Within scalar-relativistic MP2, a neutral K atom interacting with a neutral Ge atom in vacuum (lowest state found, head-on (180° c.m. scattering), c.m. energies) (remark: not checked against measurements) is found to have a distance of closest approach (at 1 eV) of 2.172 Å, a distance of closest approach (at 3 eV) of 1.978 Å, a distance of closest approach (at 10 eV) of 1.621 Å, a distance of closest approach (at 30 eV) of 1.319 Å, a distance of closest approach (at 100 eV) of 1.014 Å and a distance of closest approach (at 300 eV) of 0.746 Å.
Within transition-state theory on HSE06-D3(BJ)//r2SCAN+rVV10, the reaction Mo(C6H6)* + H2 → MoH(C6H6)* + H* (with that H on an atom that held the fragment, with further changes of bonds) on amorphous Si3N4 with 4.3 NH2 and 4.3 NH per nm², carrying the product of Mo(C6H6)2 → Mo(C6H6)* + C6H6 (1.16 nm² periodic slab, gas held at 10 Pa) (remark: not checked against measurements; a lower path may exist; its edge-sharing tetrahedra may be unusually reactive; one patch of a glass that a learned potential made; other bonds change too; the precursor's own reaction is doubtful; the slab has a lower form) is found to have a log10 of the reverse rate constant in s⁻¹ (250 °C) of 1.5.
Within r2SCAN + Boltzmann transport with a constant mean free path, ZrCu₂Zn [Fm-3m] (r2SCAN-relaxed structure) (remark: not checked against measurements) is found to have a transverse orbital magnetoresistance Δρ/ρ (averaged over three axes, with field times mean free path at 100 T nm) of 0.94 %, a transverse orbital magnetoresistance Δρ/ρ (averaged over three axes, with field times mean free path at 1000 T nm) of 46 %, a longitudinal orbital magnetoresistance Δρ/ρ (averaged over three axes, with field times mean free path at 100 T nm) of 0.24 % and a longitudinal orbital magnetoresistance Δρ/ρ (averaged over three axes, with field times mean free path at 1000 T nm) of 5.2 %.
aqueous [Cu(H3SiO4)(OH)(H2O)3] (square pyramidal, doublet, ligand bound by 1 O, protonated at O ×3; ligand, in any protonation state: silicate) was studied in B3LYP-D4/C-PCM with no outer waters, where its O-H bond length of the most positive H equals 0.972 Å, its zero-point energy equals 353.0 kJ/mol and its coordination number of Cu equals 5.
Within optB88-vdW//rev-vdW-DF2, Ir(MeCp)(chd) adsorbed on Ir(111) (chd: 1,3-cyclohexadiene) (remark: the same calculation in rev-vdW-DF2 missed its lab check on binding energies) is found to have a harmonic free energy of adsorption at 10 Pa (200 °C) of 0.13 eV, a harmonic free energy of adsorption at 10 Pa (300 °C) of 0.43 eV and a harmonic free energy of adsorption at 10 Pa (400 °C) of 0.72 eV.
The germanium–carbon complex (Ge_Si–C_Si) in alpha-quartz SiO₂ [P3₂21] (q = 0) was studied in r2SCAN meta-GGA (remark: such values missed their lab check), where its initial-state O 1s binding-energy shift from the perfect crystal (one atom 4.3 Å from the defect's centre) equals 0.10 eV and its initial-state Si 2p binding-energy shift from the perfect crystal (one atom 4.4 Å from the defect's centre) equals 0.07 eV.
Within r2SCAN+rVV10, polar orthorhombic Hf₀.₅Zr₀.₅O₂ (space group 29) with cation-site Mg at 3.12% and compensating O vacancies on 1.56% of the O sublattice (film orientation (001), biaxial strain -1%, one Zr₁₆Hf₁₅MgO₆₃ SQS, switching path: uniform, via tetragonal) (remark: this method missed its lab check; real films switch at far lower fields) is found to have an intrinsic coercive field from the path's steepest slope (forward) of 11.6 MV/cm and an intrinsic coercive field from the path's steepest slope (backward) of 10.5 MV/cm.
The reaction Si-H* + GeCl4 → Si-GeCl3* + HCl on silicon (100) surface, 2×1 dimer reconstruction, with one hydrogen atom on each dimer atom (1.18 nm² surface unit cell) was studied in r2SCAN+rVV10 (remark: other bonds change too), where its length of the new Ge-Si bond in the product equals 2.39 Å.
Within PBEsol (partly with r2SCAN force constants) + T-matrix and Boltzmann transport, silver substituting for indium (Ag_In) in zincblende InP [F-43m] (1E20 defects/cc, defect charge -2, free-carrier scattering off) (remark: the same calculation in r2SCAN missed its lab check on dopants that give free carriers; the defect's scattering is probably a little low; the change in the bonds probably reaches beyond the atoms calculated) is found to have a lattice thermal conductivity at 300 K (with only the defect's force-constant change) of 26.5 W/(m K).
the reaction cyclo[CCCHCHCH]* → CHCHCHCC* on Ni/Si-terminated NiSi(111) precovered with 13.0 Si per nm² (1.16 nm² surface supercell) was studied in r2SCAN+rVV10//rev-vdW-DF2 (remark: the same calculation in rev-vdW-DF2 missed its lab check on clean surfaces' barriers; the surface itself rearranges), where its activation barrier from the adsorbed reactant equals 2.37 eV, its reverse activation barrier from the adsorbed product equals 1.24 eV and its energy of the transition state less that on the clean surface, both relative to the gas equals 0.46 eV.
A Cl atom (bonded to Si; one of 4 alike) of intact adsorbed Si2Cl6 on hydroxylated α-Al₂O₃ (0001) facet with bridge-bonded OH at a surface concentration of 15.3/nm² (adsorption density 0.73 nm⁻²) was studied in r2SCAN ΔSCF on r2SCAN+rVV10 geometries (remark: not checked against measurements; partly dissociated, with a bond stretched by over 18%; a bond of the surface opens), where its core-level Cl 2p3/2 binding-energy shift (relative to Cl bonded to Si in gaseous Si2Cl6) equals -2.79 eV, its initial-state part of the Cl 2p3/2 shift (relative to Cl bonded to Si in gaseous Si2Cl6) equals -1.94 eV and its final-state (screening) part of the Cl 2p3/2 shift (relative to Cl bonded to Si in gaseous Si2Cl6) equals -0.85 eV.
free-standing monolayer 1H-MoS₂ with one Re_Mo substitutional defect and one adsorbed Cu atom (relaxed adsorbed position, 81 atoms per periodic cell of the sheet) was studied in r2SCAN+rVV10, where its highest filled level relative to the vacuum (on the atom's side) equals -4.50 eV and its lowest empty level relative to the vacuum (on the atom's side) equals -4.21 eV.
an extra La atom in organosilicate glass (SiCOH), CH₂ bridge fraction 25% (q = +3 e, Fermi level in mid-gap, arithmetic mean over the global-minimum sites of the cells) was studied in DD-PBE0 on r2SCAN geometries (remark: not checked against measurements; the glass is a bond-switching model), where its solution energy (against a free La atom) equals -2.92 eV.
Within rev-vdW-DF2, AlI on Mo(111) (remark: this method missed its lab check) is found to have an adsorption energy (negative if bound) of -3.83 eV and a formation energy (against Al(s), HI(g) and H2(g)) of -3.34 eV.
Sb on Ga's site in zinc-blende GaP [F-43m] was studied in HSE06 hybrid DFT, where its emission width at 300 K (electron capture at charge +2) equals 0.33 eV.
Within rev-vdW-DF2//r2SCAN+rVV10, the reaction In* + F* + Ga(NMe2)3(g) → In(NMe2)* + GaF(NMe2)2(g) at a top In atom (originally bonded to 3 O and 3 F) on fluorinated (111) facet of bixbyite In₂O₃ carrying 3.4 F per square nanometre (surface unit cell of 1.78 nm²) (remark: not checked against measurements) is found to have a reaction energy of the ligand's uptake of 0.02 eV.
Within r2SCAN ΔSCF on r2SCAN+rVV10 geometries, a C atom (in CH3; bonded to 3 H, and to 3 W of the surface; one of 2 alike) of reacted AlMe3 (split into CH3Al (on W) and 2 × CH3 (on W)) on bare W(110) (coverage 0.88 per nm²) (remark: not checked against measurements; other products may be lower) is found to have a core-level C 1s binding-energy shift (relative to C bonded to 3 H and Al in gaseous AlMe3, after adding the adsorbate-free surface's work function) of -0.18 eV, an initial-state part of the C 1s shift (relative to C bonded to 3 H and Al in gaseous AlMe3, after adding the adsorbate-free surface's work function) of 3.07 eV and a final-state (screening) part of the C 1s shift (relative to C bonded to 3 H and Al in gaseous AlMe3, after adding the adsorbate-free surface's work function) of -3.25 eV.
HCN adsorbed on θ-CuAl₂(001) with Al termination was studied in optB88-vdW//rev-vdW-DF2 (remark: the same calculation in rev-vdW-DF2 missed its lab check; the surface itself rearranges), where its adsorption energy (negative if bound) equals -1.85 eV and its formation energy (against CH4(g), NH3(g) and H2(g)) equals 1.25 eV.
Within r2SCAN+rVV10, one H2O molecule in porous organosilicate glass (SiCOH) with a CH3:Si ratio of 2:3 (Si₂₇C₁₈O₄₅H₅₄ model) (at the transition state in the bottleneck of one cell, centered 2.4 Å from the nearest atom of the unperturbed glass, shortest contact H···H 2.32 Å) (remark: the glass is a bond-switching model; one of the path's saddles is unconfirmed, so the barrier may be too low; a lower path may be missing) is found to have a Bader charge of the molecule of 0.00 e, a longest bond length in the molecule of 0.966 Å, a largest displacement of an atom of the glass of 0.53 Å and a strain energy of the glass of 0.03 eV.
Within ωB97M-V//ωB97X-D3(BJ), the reaction P(O)H₂(g) + e⁻ → P(O)H⁺(g) + H(g) + 2e⁻ (remark: not checked against measurements) is found to have a thermochemical threshold energy at 0 K of 12.28 eV.
Randomly placed O atoms on C sites in TaC [Fm-3m] (5.8 per 100 lattice sites, or 12% of the C sites) was studied in r2SCAN on PBEsol geometries, where its rough share of the projected density of states at the Fermi level (on Ta) equals 86 %, its rough share of the projected density of states at the Fermi level (on C) equals 11 % and its rough share of the projected density of states at the Fermi level (on O) equals 2 %.
AlMe2Cl adsorbed on Si0.5Ge0.5(100)-(2×1), with one Cl on each dimer atom (coverage 0.82 per nm², intact) was studied in HSE06-D3//r2SCAN+rVV10 (remark: not checked against measurements; one random arrangement of the alloy; at best metastable, as a reacted form is lower in r2SCAN+rVV10), where its adsorption energy (against half a free [AlMe2Cl]2 molecule) equals 0.13 eV.
Within ωB97M-V//ωB97X-D3(BJ), the gas-phase dissociation CHF2CH2⁻ (in loosely held pieces) → CH2=CF2 + H⁻ (parent molecule: 2,2-difluoroethyl radical) (remark: not checked against measurements) is found to have a dissociation energy at 0 K of 2.61 eV.
Within rev-vdW-DF2, Rh(C₂H₄)(PF₃)₂ on Rh(111) is found to have a net Bader charge on the adsorbate of -0.10 e, a work function change on adsorption (one adsorbate per 1.57 nm²) of -0.01 eV and a highest harmonic wavenumber of the adsorbate of 3108 cm-1.